Simulation summary

Formula & Method & Result \\
\hline
junction between In$_{0.375}$Al$_{0.1875}$Ga$_{0.4375}$As and In$_{0.75}$Al$_{0.25}$As$_{0.25}$P$_{0.75}$, coherently strained to (001)-oriented InP & HSE06+SOC & band offset CBM(second layer) − CBM(first layer) 0.257 eV; band offset VBM(first layer) − VBM(second layer) 0.370 eV; calculated bandgap of the first layer 0.926 eV; calculated bandgap of the second layer 1.55 eV \\
YCu$_5$ (10$\bar{1}$0) (P6/mmm)/TaN (100) (Fm$\bar{3}$m) interface & r2SCAN+rVV10 & ideal work of separation 2.51 J/m2; minimum distance across the interface d$_{min}$ 2.06 angstrom; work function of the film minus that of the substrate 0.476 eV \\
BaMg$_2$As$_2$ (0001) (P$\bar{3}$m1)/ZnS (110) (F$\bar{4}$3m) interface & r2SCAN+rVV10 with HSE06 band edges & band offset VBM(film) − VBM(substrate) 1.28 eV; band offset CBM(film) − CBM(substrate) -0.551 eV \\
F-43m BeSe(111)B on Fm-3m ZrO2(111), fit 4 & r2SCAN+rVV10 with HSE06 band edges & band offset VBM(film) − VBM(substrate) 2.31 eV; band offset CBM(film) − CBM(substrate) 0.651 eV \\